IGZO [P2/m], In vacancy defect (Vac_In), Ga and Zn ordered in rows, charge 0, spin 1/2, on the In site with 6 O at a mean 2.19 Å, about C1 symmetry, nucleus: Zn with 5 O at 1.92 to 2.22 Å, 2.99 Å from the atom with the most spin by HSE06 (remark: the state is in doubt; the isotropic part lacks core polarization) → principal ⁶⁷Zn hyperfine value (smallest in size) -3.86 MHz, principal ⁶⁷Zn hyperfine value (middle in size) -4.89 MHz, principal ⁶⁷Zn hyperfine value (largest in size) -5.74 MHz
molybdenum disilicide [I4/mmm], interstitial Mo (Mo_i) by r2SCAN (remark: a host atom left its site as it relaxed) → relaxation volume (225-site supercell) 28.3 Å³, distance from the defect atom to the nearest Si atom 2.36 Å
Si vacancy close to the interface of a Si0.75Ge0.25 epilayer pseudomorphically strained to Si(001), 2.0 Å into Si from interface 1, 4-fold Si-coordinated site by TASK (remark: one site in one model; one charge is only metastable; a nearby site is lower; a lower state of another sort isn't counted; the same calculation in HSE06 missed its lab check) → transition level above valence band of Si0.75Ge0.25 (+2/+1) -0.34 eV, transition level above valence band of Si0.75Ge0.25 (+1/0) -0.29 eV
rhodium [Fm-3m], P_Rh at the (111) CTB by r2SCAN (remark: this method missed its lab check; a lower structure may be missing) → change in the fault energy per 1% of sites (estimated for a dilute random solution) -5.9 mJ/m²
single V atom on freestanding pristine monolayer 1T-PtSe2 by HSE06+rVV10 on r2SCAN+rVV10 geometries (remark: the same calculation in r2SCAN+rVV10 missed its lab check) → binding energy (at its deepest site, against the free atom, positive if bound) 3.79 eV, energy relative to the free atom (at the transition state for passing through) -2.48 eV
surface reaction CH3CCHCCH_ads → CH2CCHCCH_ads + H_ads on CoSi(100), Co/Si termination by rev-vdW-DF2 (remark: not checked against measurements) → reaction energy (each species adsorbed separately) 0.55 eV
silicon, Al on a lattice site (Al_Si), 1E20 defects/cc, defect charge -1, free-carrier scattering off by HSE06 (partly with r2SCAN force constants) + T-matrix and Boltzmann transport (remark: the same calculation in r2SCAN missed its lab check on dopants that give free carriers) → mean phonon-defect scattering rate (1 THz) 0.019 ns⁻¹, mean phonon-defect scattering rate (1.5 THz) 0.10 ns⁻¹, mean phonon-defect scattering rate (2 THz) 0.35 ns⁻¹, mean phonon-defect scattering rate (3 THz) 3.6 ns⁻¹, mean phonon-defect scattering rate (4 THz) 46 ns⁻¹, mean phonon-defect scattering rate (6 THz) 36 ns⁻¹
amorphous In-Ga-Zn oxide (In:Ga:Zn = 1:4:1), O atom (bonded to 1 In and 2 Ga; 3.28 Å from the defect) at interstitial H (charge -1; as H on metal; nearest metals Ga at 1.6 Å, Ga at 2.5 Å, In at 2.7 Å, Ga at 2.9 Å and Ga at 3.4 Å) by LAK on r2SCAN geometries (remark: such values missed their lab check; a learned potential made the glass; usually not the lowest form at this charge) → quadrupole coupling C_Q of ¹⁷O 4.84 MHz
the reaction AlH(CH3)Br* → AlH(CH3)* + Br* on Al-terminated Al3Ta(110) by RPBE//rev-vdW-DF2 (remark: no saddle was found on the path; the top lies below the separated reactants or products) → energy of the proposed path's top above the adsorbed reactant 0.28 eV, energy of the proposed path's top relative to the gas-phase reactant -1.09 eV
Co(0001) with an adatom, added Co atom (originally bonded to 3 Co), 1.31 nm² supercell by r2SCAN+rVV10 → Bader charge of the Co atom 0.11 e, length of the Co atom's shortest bond to the surface 2.24 Å
amorphous Si3N4 with 4.3 NH2 and 4.3 NH per nm², bis(2,4-dimethylpentadienyl)ruthenium adsorbed on a full inhibitor layer of acetylacetone (enol) (bound by Hacac + NH2* → C5H7O2* + NH3; 3.4 per nm²), 1.16 nm² cell by transition-state theory on ωB97M-V//r2SCAN+rVV10 (remark: not checked against measurements; one patch of a glass that a learned potential made; the slab has a lower form; with estimated vibrations) → log10 of the rate constant of molecular desorption in s⁻¹ (150 °C) 10.8, log10 of the rate constant of molecular desorption in s⁻¹ (250 °C) 12.3
otherwise clean Si(001)-(2×1) with one subsurface Ge atom directly below the reaction site, reaction SiH2* → SiH* + H* (decomposition of an adsorbed fragment; the group's H moves to a surface Si atom that is bonded to its site) bridging neighbouring atoms of two dimers in one row (Si and Si), 2.36 nm² supercell by r2SCAN+rVV10 → H-Si distance at the transition state (a bond that the reaction forms) 1.67 Å, Si-H distance at the transition state (a bond that the reaction breaks) 1.86 Å, lower bound on the transition state's imaginary frequency 296 cm-1